Simulation summary

CoGe in P-62m; PBEsol; shear modulus 99 GPa; Young's modulus 251 GPa
CNZr2 in R-3m; r2SCAN; shear modulus 180 GPa; Young's modulus 436 GPa